Calculated properties

| Crystal | System | Theory | Remark | Isotropic ¹¹⁵In hyperfine coupling [MHz] | Principal ¹¹⁵In hyperfine value (smallest in size) [MHz] | Principal ¹¹⁵In hyperfine value (middle in size) [MHz] | Principal ¹¹⁵In hyperfine value (largest in size) [MHz] |
|---|---|---|---|---|---|---|---|
| underdense amorphous InGaZnO4 of density 4.75 g/cm³ | In atom (neighbours O at 2.04, 2.09, 2.13, 2.19 and 2.22 Å; nearest metal Ga at 2.95 Å; 4.76 Å from the defect) at an O vacancy (charge +1; the missing O was bonded to 3 In; nearest metals In at 2.2 Å, In at 2.3 Å, In at 3.0 Å, Zn at 3.2 Å and In at 3.7 Å) | LAK on r²SCAN geometries | not checked against measurements; a learned potential made the glass; the isotropic part lacks core polarization; this form is never the stable one in HSE06 | 176 | 173 | 173 | 181 |